DFT results

The reaction Si-O + HBr → Si-Br + H-O of one molecule with one Si-O bond in Si4O5N2 (amorphous) (site selected as typical, Si–O distance 1.66 Å, first shell of 3 O and 1 N for the attacked Si and 2 Si for the leaving O, Si–O–Si = 93°) was studied in r²SCAN on r²SCAN+rVV10 geometries (remark: not checked against measurements; a learned potential made the glass), where its energy of the molecule beside the bond before it reacts (relative to the free gas and the empty glass) equals 1.76 eV.

The reaction Ge-Se + HCl → Ge-Cl + H-Se of one molecule with one Ge-Se bond in GeSe (amorphous) (single typical site: bond length 2.4 Å, Ge under attack with 4 Se neighbors, departing Se with 2 Ge neighbors and a bond angle of 98°) was studied in r²SCAN on r²SCAN+rVV10 geometries (remark: not checked against measurements; a learned potential made the glass), where its energy of the molecule beside the bond before it reacts (relative to the free gas and the empty glass) equals 0.41 eV.

Within r²SCAN+rVV10, the reaction Nb-O + H2S → Nb-SH + H-O of one molecule with one Nb-O bond in Nb2O5 (amorphous) (for one 2.01 Å Nb–O bond chosen for its low-energy transition state, attacked Nb coordinated by 5 O, leaving O by 2 Nb, Nb–O–Nb angle 151°) (remark: not checked against measurements; a learned potential made the glass; other bonds change too; the search is unsure in glasses with a metal) is found to have an energy of the molecule beside the bond before it reacts (relative to the free gas and the empty glass) of -0.31 eV.

Within PBE0-D3(BJ) on r²SCAN+rVV10 geometries, the reaction Si-Si + CH3OH → Si-OCH3 + H-Si of one molecule with one Si-Si bond in a-SiC:H (42 at.% H, Si40C44H60) (cleaving one typical 2.38 Å bond, attacked Si center with 3 C and 1 Si ligands, leaving Si with 3 C and 1 Si, angles to the bond at the leaving atom 97°, 109° and 115°) (remark: not checked against measurements; the glass is a bond-switching model) is found to have an energy of the molecule beside the bond before it reacts (relative to the free gas and the empty glass) of -0.64 eV.

Within rev-vdW-DF2 on r²SCAN+rVV10 geometries, the reaction P-O + CH3OH → P-OCH3 + H-O of one molecule with one P-O bond in borophosphosilicate glass with three B and two P to 14 Si (modelled as Si28B6P4O75) (at one 1.57 Å bond picked as typical, with the attacked P bonded to 4 O, and the leaving O to 1 P and 1 Si at an angle of 163° to the bond) (remark: not checked against measurements; the glass is a bond-switching model) is found to have an energy of the molecule beside the bond before it reacts (relative to the free gas and the empty glass) of -0.53 eV.

The reaction Si-N + H2S → Si-SH + H-N of one molecule with one Si-N bond in Si2N2O (amorphous) (for one 1.72 Å bond between the attacked Si (bound to 1 O, 3 N) and the leaving N (bound to 3 Si, at 87° and 122° to the bond), selected for a low-energy transition state) was studied in rev-vdW-DF2 on r²SCAN+rVV10 geometries (remark: not checked against measurements; a learned potential made the glass), where its energy of the molecule beside the bond before it reacts (relative to the free gas and the empty glass) equals 0.38 eV.

Within r²SCAN+rVV10, the reaction W-O + H2 → W-H + H-O of one molecule with one W-O bond in WO3 (amorphous) (single typical site: bond length 2.02 Å, W under attack with 5 O neighbors, departing O with 2 W neighbors and a bond angle of 170°) (remark: not checked against measurements; a learned potential made the glass; its cells are open ones, with large voids; the search is unsure in glasses with a metal) is found to have an energy of the molecule beside the bond before it reacts (relative to the free gas and the empty glass) of -0.12 eV.

Within rev-vdW-DF2 on r²SCAN+rVV10 geometries, the reaction Si-O + CH3OH → Si-OCH3 + H-O of one molecule with one Si-O bond in amorphous La2Si2O7 (at one 1.62 Å bond picked for a low transition state, with the attacked Si bonded to 4 O, and the leaving O to 1 Si and 2 La at angles of 85° and 125° to the bond) (remark: not checked against measurements; a learned potential made the glass; other bonds change too; the search is unsure in glasses with a metal) is found to have an energy of the molecule beside the bond before it reacts (relative to the free gas and the empty glass) of -0.88 eV.

Within r²SCAN on r²SCAN+rVV10 geometries, the reaction Si-CH3 + HBr → Si-Br + CH4 of one molecule with one Si-CH3 bond in porous organosilicate glass (SiCOH) with a CH3:Si ratio of 2:3 (Si27C18O45H54 model) (one bond chosen for product stability, 1.84 Å long, coordination 3 O + 1 C at the attacked Si and 3 H + 1 Si at the leaving C, angles to the bond at that C 110°, 111°, 111°) (remark: not checked against measurements; the glass is a bond-switching model) is found to have an energy of the molecule beside the bond before it reacts (relative to the free gas and the empty glass) of -0.06 eV.

Within PBE0-D3(BJ) on r²SCAN+rVV10 geometries, the reaction P-O + HBr → P-Br + H-O of one molecule with one P-O bond in phosphosilicate glass with one P to eight Si (modelled as Si32P4O74) (at one 1.54 Å bond picked as typical, with the attacked P bonded to 4 O, and the leaving O to 1 P and 1 Si at an angle of 157° to the bond) (remark: not checked against measurements; the glass is a bond-switching model) is found to have an energy of the molecule beside the bond before it reacts (relative to the free gas and the empty glass) of -0.43 eV.

The reaction Si-O + H2 → Si-H + H-O of one molecule with one Si-O bond in ZrSiO4 (amorphous) (at one 1.59 Å bond between the attacked Si (bonded to 4 O) and the leaving O (bonded to 1 Si and 1 Zr, bond angle 126°), selected for its low transition state) was studied in rev-vdW-DF2 on r²SCAN+rVV10 geometries (remark: not checked against measurements; a learned potential made the glass; the search is unsure in glasses with a metal), where its energy of the molecule beside the bond before it reacts (relative to the free gas and the empty glass) equals 0.18 eV.

Within PBE0-D3(BJ) on r²SCAN+rVV10 geometries, the reaction Si-O + HCl → Si-Cl + H-O of one molecule with one Si-O bond in borosilicate glass with an atomic ratio B:Si = 4:15 (modeled as Si30B8O72) (single typical site: bond length 1.62 Å, Si under attack with 4 O neighbors, departing O with 2 Si neighbors and a bond angle of 151°) (remark: not checked against measurements; the glass is a bond-switching model) is found to have an energy of the molecule beside the bond before it reacts (relative to the free gas and the empty glass) of -0.46 eV.

Within PBE0-D3(BJ) on r²SCAN+rVV10 geometries, the reaction Si-H + H2 → Si-H + H2 of one molecule with one Si-H bond in hydrogenated amorphous silicon carbonitride (SiCN:H) with 21% H (modelled as Si46N32C26H28) (at one 1.49 Å bond picked for a low transition state, with the attacked Si bonded to 1 H, 1 N and 2 C, and the leaving H to 1 Si) (remark: not checked against measurements; the glass is a bond-switching model; this glass's gap and easiest reactions may be those of defects) is found to have an energy of the molecule beside the bond before it reacts (relative to the free gas and the empty glass) of -0.18 eV.

Within r²SCAN on r²SCAN+rVV10 geometries, the reaction Hf-O + H2 → Hf-H + H-O of one molecule with one Hf-O bond in La2Hf2O7 (amorphous) (at one 2.15 Å bond picked for a low transition state and for a low product, with the attacked Hf bonded to 6 O, and the leaving O to 2 Hf and 2 La at angles of 90°, 123° and 126° to the bond) (remark: not checked against measurements; a learned potential made the glass; other bonds change too; the search is unsure in glasses with a metal; the energy may include a settling of the glass) is found to have an energy of the molecule beside the bond before it reacts (relative to the free gas and the empty glass) of 0.54 eV.

Within rev-vdW-DF2 on r²SCAN+rVV10 geometries, the reaction Mg-O + NH3 → Mg-NH2 + H-O of one molecule with one Mg-O bond in CaMgSi2O6 (amorphous) (one 1.96 Å bond picked as representative, attacked Mg with 4 O and leaving O with 1 Si + 1 Mg + 1 Ca at 104°/127° to the bond) (remark: not checked against measurements; a learned potential made the glass; other bonds change too; the search is unsure in glasses with a metal) is found to have an energy of the molecule beside the bond before it reacts (relative to the free gas and the empty glass) of 0.20 eV.

The reaction Sr-O + NH3 → Sr-NH2 + H-O of one molecule with one Sr-O bond in SrTiO3 (amorphous) (at one 2.79 Å bond picked as typical, with the attacked Sr bonded to 8 O, and the leaving O to 3 Ti and 2 Sr at angles of 75°, 83°, 88° and 161° to the bond) was studied in PBE0-D3(BJ) on r²SCAN+rVV10 geometries (remark: not checked against measurements; a learned potential made the glass; other bonds change too; the search is unsure in glasses with a metal), where its energy of the molecule beside the bond before it reacts (relative to the free gas and the empty glass) equals 1.03 eV.